Calculated properties

Within r²SCAN, SnSr3OS4 [I-43m, #217] is found to have a magnetization M of 0.00 μB per atom.